HSE06 hybrid DFT gives Hf-site Ge near the a-HfO2/a-InGaZn4O7 interface (at a depth of 1.1 Å in amorphous HfO2 from interface 1, 5-fold coordinated by O) (remark: one site in one model; includes a wider rearrangement of the stack; involves a charge at which the stack's own anions bond to each other; this method missed its lab check; includes rebonding) a mass-weighted distortion ΔQ (+2/0) of 15.5 amu^½ Å.

rev-vdW-DF2 predicts that BCl3 adsorbed on Cu(100), with half a layer of Cl in fourfold hollows (c(2×2)) (coverage 0.99 per nm², intact) (remark: not checked against measurements) has an adsorption energy (negative if bound) of -0.29 eV.

G0W0@ωB97X-D3(BJ)//ωB97X-D3(BJ) predicts that gaseous InMe(NH2)2 (name: diamido(methyl)indium) (remark: not checked against measurements) has an electron binding energy of occupied level 8, numbered downward from the highest with degenerate levels taken together of 21.8 eV, an electron binding energy of occupied level 9, numbered downward from the highest with degenerate levels taken together of 23.5 eV, an electron binding energy of occupied level 10, numbered downward from the highest with degenerate levels taken together of 24.0 eV, an electron binding energy of occupied level 11, numbered downward from the highest with degenerate levels taken together of 24.1 eV and an electron binding energy of occupied level 12, numbered downward from the highest with degenerate levels taken together of 25.8 eV.

DFT (PBEsol) gives Hf0.75Zr0.25O2 (polar orthorhombic Pca2₁) doped with Ba on 3.12% of the cation sublattice and charge-balanced by vacancies on 1.56% of O sites (fully relaxed, one Hf23Zr8BaO63 SQS, uniform switching through the tetragonal P4_2/nmc structure) (remark: not checked against measurements) a barrier height for polarization switching of 69.7 meV per formula unit, an energy difference between the reversed and initial states at fixed dopant positions of 45.7 meV per formula unit and a P_s = ΔP/2 along the c axis of 49.1 μC/cm2.

HISS gives hydrogen interstitial near the interface between monoclinic ZrO2(001) and amorphous SiO2 (z = 6.8 Å into a-SiO2 (z = 0 at interface 2), nearest bonded atoms 1 O at q = +1 and 1 Si at q = -1) (remark: one site in one model; a metastable level in HSE06; the same calculation in HSE06 missed its lab check) a defect level (0/-1) measured from the valence band edge of monoclinic ZrO2 of 4.46 eV.

PBEsol on r2SCAN geometries predicts that vacancy-mediated migration of Ca in Ru2Al3 [No. 139] (occupying the Al lattice site, associated with a missing Al atom) (remark: not checked against measurements; an upper bound; activation energies built on it missed their lab check) has a migration barrier within the (001) plane of 1.57 eV, an upper bound on the barrier to 3D long-range migration, E_m of 3.83 eV and a highest transition-state energy among the impurity hops, referenced to the ground-state impurity–vacancy complex of 0.30 eV.

HSE06+rVV10 on r2SCAN+rVV10 geometries predicts that single Ga atom on unsupported 1H-phase MoSe2 monolayer with one substitutional O at an upper-face Se site (remark: not checked against measurements) has an out-of-plane diffusion barrier across the sheet from the top side, from the landing site of 3.38 eV and an activation energy for passing through the sheet from below, starting from the landing site of 2.84 eV.

rev-vdW-DF2 gives the reaction Zr(CH3)2Cp2(g) + 2 SiH3CH3(g) → ZrSi2(s) + CpH(g) + 9/2 C2H4(g) + 2 H2(g) (remark: this method missed its lab check, putting depositions too far uphill) a reaction energy from total electronic energies of 2.78 eV, a Gibbs reaction energy at 200 °C, all gases at 1 bar each of -0.20 eV, a Gibbs reaction energy at 300 °C, all gases at 1 bar each of -0.79 eV and a Gibbs reaction energy at 400 °C, all gases at 1 bar each of -1.39 eV.

HSE06 on r2SCAN+rVV10 geometries predicts that layered hexagonal (held flat) AlN with Mg on 37.5% of the cation sites and W on 12.5% of the cation sites (stress-free, one quasi-random Al24Mg18W6N48 cell) (remark: not checked against measurements; a structure wasn't relaxed in its final electronic state; a structure has almost no gap, so the k-mesh may be too coarse; sensitive to the k-mesh or electronic state) has a ΔE relative to wurtzite of 30.7 meV per formula unit.

PBEsol (partly with r2SCAN force constants) + T-matrix and Boltzmann transport gives interstitial Cr in wurtzite AlN [P63mc] (charge +3, 3 unpaired electrons, no free-carrier scattering, 1e20 defects/cm³, averaged over directions) (remark: the same calculation in r2SCAN missed its lab check on dopants that give free carriers; the defect's scattering is probably a little low; leaves out scattering by the defect's spin or reorientation) a lattice thermal conductivity κ_L at room temperature with the defect modeled as a massless force-constant perturbation of 144 W m⁻¹ K⁻¹.

ωB97X-D3(BJ) predicts that the transition state of the gas-phase reaction Hf(MeCp)2(CH3)2 + cyclo[OSiH2OSiH2] → Hf(OSiH2OSiH2(cyclo[C(CH3)CHCHCHCH]))(MeCp)(CH3)2 (singlet path; second reactant: a molecular model of a siloxane ring of two Si; surface modeled: silica) has a r_Hf–C (breaking bond) of 2.57 Å, a Hf-C Mayer bond order (breaking bond) of 0.65, a r_Si–O (breaking bond) of 1.90 Å, a Si-O Mayer bond order (breaking bond) of 0.57, a length of the forming Hf–O bond of 2.12 Å and a Mayer bond order of the forming Hf-O bond of 0.53.

RPBE//r2SCAN+rVV10 predicts that the reaction N(g) → N(surface) on initially bare Al(100), after adsorbing 18.9 N per nm² (1.27 nm² cell) (remark: r2SCAN+rVV10 missed its lab check; a rebuilt layer, which a real surface needn't reach) has a mean ΔE_rxn from zero up to this coverage of -6.76 eV.

HISS predicts that an N vacancy with added H near the interface of Al2SiO5 on GaN(0001) (0.8 Å into the GaN from interface 2, the N face, (000-1), of GaN against Al2SiO5) (remark: one site in one model; a metastable level in HSE06; includes a wider rearrangement of the stack; its depth differs with its charge; the same calculation in HSE06 missed its lab check) has a thermodynamic charge-state transition energy (+1/0) from the valence band top of GaN of 2.23 eV.

HSE06 on r2SCAN geometries gives an O atom (bonded to 3 Ga; 2.67 Å from the defect) at an O vacancy (charge +2; the missing O was bonded to 1 In, 2 Ga and 1 Zn; nearest metals Ga at 1.9 Å, Zn at 2.2 Å, In at 2.3 Å, Ga at 2.4 Å and Ga at 3.5 Å) in amorphous In-Ga-Zn oxide (In:Ga:Zn = 1:4:1) (remark: such values missed their lab check; a learned potential made the glass; includes a lasting rearrangement of the glass) a C_Q(¹⁷O) of 5.08 MHz.

r2SCAN on r2SCAN+rVV10 geometries predicts that the reaction Ge-O + HCl → Ge-Cl + H-O of one molecule with one Ge-O bond in vitreous GeO2 (one scissile bond of 1.75 Å selected for a low-lying transition state, with 4 O around the target Ge and 2 Ge around the leaving O, whose other bond is at 119° to it) (remark: barely checked against measurements; a learned potential made the glass; other bonds change too; probably about 0.2 eV too low, to judge by coupled cluster on molecules; the highest of 3 saddles; a higher saddle may lie on the way) has a ΔE‡ (relative to the separated gas molecule and glass) of 0.19 eV and an activation energy E_a from the lowest-energy pre-reaction state at the bond of 0.44 eV.

DFT (PBEsol) predicts that Be on Nb's site in Nb [Im-3m] (remark: this method missed its lab check) has an Ω_rel of -7.1 Å³.